| Formula | Space group | Case | Functional | Remark | Result |
|---|---|---|---|---|---|
| RbCaCl3 | P4/mbm, tetragonal | (100) surface plane, d_slab = 11.1 Å | DFT (LDA) | - | IP 7.26 eV |
| CuMnBiSe3 | P21/m, monoclinic | (010) surface plane, d_slab = 3.9 Å | r²SCAN+rVV10 | not the ground state; doubtful: it includes the strain energy of another functional's geometry | surface energy σ 0.35 J/m2 |
| BaAu2O2 | I41/amd, tetragonal | neutral H_i defect, calculated in a cell of 30 atoms | DFT-PBEsol | - | computed largest Eg near the Fermi energy 0.814 eV; computed energy of the lowest unoccupied state relative to the highest occupied state 0.000 eV |
| Bi2SbGaTe6 | Pm, monoclinic | free-standing 2D crystal, 1 layer thick | HSEsol | doubtful: this k-mesh is coarse for a metal | IP 5.37 eV |
| TaPd2 | I4/mmm | (001) surface, 4.2 Å film | DFT-HSE06 | - | computed band gap Eg 0.00 eV |
| Ba2SrTaO6 | P21/c, monoclinic | Na_Sr defect, 1-in-4 replacement | HSE12 | - | density of states within about 0.4 eV of the Fermi energy 0.461 states/eV per atom |
| Rb5Hg19 | I4/m, tetragonal | neutral Hg_i defect, calculated in a cell of 24 atoms | DFT-r2SCAN | - | density of states within about 0.4 eV of the Fermi energy 0.369 states/eV per atom |
| Nb4W3C3N4 | P3m1, trigonal | - | PET-OMat-S (machine-learned potential) | - | formation energy -0.62 eV atom⁻¹ |
| ordered Hf0.25Zr0.125Ti0.625N | R3m, rhombohedral | - | SOGGA | - | density of states within about 0.4 eV of the Fermi energy 0.386 states/eV per atom |
| Ti4Ni2O | Fd-3m | Fe substituting for Ni, 1 in 8 | DFT-r2SCAN | - | substitution energy E_sub 0.76 eV |
| ordered W1.5Mo1.5Al | R32, rhombohedral | - | EAM (force field) | - | compression modulus 268 GPa |
| VPt2S6 | P-3m1 | Sb substituting for V, 1 in 4 | rVV10 | - | substitution energy E_sub 1.83 eV |
| Ti3PdNi2 | P4/mmm, tetragonal | (101) surface plane, d_slab = 10.8 Å | DFT-PBEsol | - | WF 4.32 eV |
| BaCrNiAs2 | I-4m2, tetragonal | - | PBEsol+DMFT | - | maximum long-time d-shell magnetic moment in the paramagnetic phase 2.223 Bohr magnetons; max. instantaneous d moment 2.942 Bohr magnetons |
| BaPdSiGe2 | I4mm, tetragonal | - | DFT-HSE06 | - | computed band gap Eg 0.00 eV |
| ordered In0.875Ga0.125As0.75Sb0.25 | Pm, monoclinic | - | DFT-r2SCAN | - | formation energy -0.34 eV atom⁻¹ |
| Co2Si3Ge | Pn-3m | - | PET-OMat-S (machine-learned potential) | - | average volume per atom 13.5 Å³/atom |
| Ti6AuGa5 | Immm, orthorhombic | (001) surface plane, d_slab = 5.9 Å | DFT-r2SCAN | - | density of states within about 0.2 eV of the Fermi energy 1.113 states/eV per atom |
| Mg2Pt9Ga | P4/mmm, tetragonal | neutral Va_Pt defect (site 1 of 4), relative to the pure elements, supercell of 24 atoms | DFT-PBEsol | - | energy of formation 1.44 eV |
| Hf2CuAs4 | P-4m2, tetragonal | - | DFT-r2SCAN | - | density of states within about 0.4 eV of the Fermi energy 0.205 states/eV per atom |
| Cu7GaSi2 | I4/mmm, tetragonal | Pb_Ga defect, 1-in-5 replacement | DFT-HSE06 | - | substitution energy E_sub 0.76 eV |
| MgRuAs | P-62m, hexagonal | neutral Va_As defect (next to 3 Mg and 6 Ru), calculated in a cell of 54 atoms | DFT-HSE06 | - | density of states within about 0.4 eV of the Fermi energy 0.383 states/eV per atom |
| Pd2AgAuSb8 | I4/mmm, tetragonal | - | LDA (VWN)+SOC | - | density of states within about 0.4 eV of the Fermi energy 0.401 states/eV per atom |
| LaAgZn2 | Fm-3m | (110) surface, 12.1 Å film | DFT-PBEsol | - | surface energy σ 1.01 J/m2 |